Simulation summary

## C17H19ClN2O3 (C2, monoclinic)
r2SCAN+rVV10 results
gap slope with pressure: -10.2 meV/GPa
calculated gap slope with log volume: 0.17 eV
calculated least direct gap slope with log volume: -0.17 eV
hydrostatic bulk modulus: 16.1 GPa